Simulation summary

interstitial O near the HfO2/GaN(0001) interface, 0.5 Å into the GaN from interface 1, the Ga face, (0001), of GaN against HfO2, bonded to 4 Ga at charge +1, bonded to 1 Ga + 1 Hf + 1 N at charge 0 by HSE06 (remark: one site in one model; includes a wider rearrangement of the stack; the defect moves or rebonds away from this site; its depth differs with its charge; this method missed its lab check; includes rebonding) → vertical level above valence band of GaN (charge +1 to 0) 3.35 eV, relaxation energy after the vertical transition (charge +1 to 0) 1.93 eV, mass-weighted displacement ΔQ between the charge states (+1/0) 18.8 amu^½ Å
N_O substitutional defect near the Al2SiO5/GaN(0001) interface, a-Al2SiO5 on Ga-face GaN(0001), interface 1, 0.8 Å into the a-Al2SiO5, 2 Al + 1 Ga neighbours by HSE06 (remark: one site in one model; this method missed its lab check; includes rebonding) → vertical level above valence band of GaN (charge 0 to -1) 3.25 eV, relaxation energy after the vertical transition (charge 0 to -1) 1.10 eV, vertical level above valence band of GaN (charge -1 to 0) 1.10 eV, relaxation energy after the vertical transition (charge -1 to 0) 1.05 eV, mass-weighted displacement ΔQ between the charge states (0/-1) 5.7 amu^½ Å
Al vacancy near the interface of Al0.5Ga0.5N strained in-plane to the GaN(0001) lattice, 6.0 Å inside Al0.5Ga0.5N, measured from interface 2 with the N-polar (000-1) face of GaN, bonded to 4 N by HSE06 (remark: one site in one model; a metastable level; a broken-symmetry spin state; this method missed its lab check) → vertical level above valence band of GaN (charge +1 to 0) 0.88 eV, relaxation energy after the vertical transition (charge +1 to 0) 0.37 eV, vertical level above valence band of GaN (charge 0 to +1) 0.14 eV, relaxation energy after the vertical transition (charge 0 to +1) 0.37 eV, mass-weighted displacement ΔQ between the charge states (+1/0) 1.4 amu^½ Å
N vacancy close to the SiO2/GaN interface for the two polar orientations of GaN, 5.9 Å deep in GaN from interface 2, the N-polar (000-1) face of GaN in contact with SiO2, 4-fold Ga coordinated by HSE06 (remark: one site in one model; a metastable level; not converged with the cell's size; this method missed its lab check) → vertical level above valence band of GaN (charge +3 to +2) 1.50 eV, relaxation energy after the vertical transition (charge +3 to +2) 0.95 eV, vertical level above valence band of GaN (charge +2 to +3) -0.30 eV, relaxation energy after the vertical transition (charge +2 to +3) 0.85 eV, mass-weighted displacement ΔQ between the charge states (+3/+2) 4.1 amu^½ Å
interstitial H near the Si3N4/GaN(1-100) interface, 1.3 Å from interface 2 in a-Si3N4, bonded to 1 N for q = +1 and to 1 Si for q = -1 by HSE06 (remark: one site in one model; one charge is only metastable; the H stays a proton, with its electrons on the stack's own atoms; its depth differs with its charge; this method missed its lab check; includes rebonding) → vertical level above valence band of GaN (charge 0 to +1) 2.85 eV, relaxation energy after the vertical transition (charge 0 to +1) 2.27 eV, mass-weighted displacement ΔQ between the charge states (+1/0) 4.8 amu^½ Å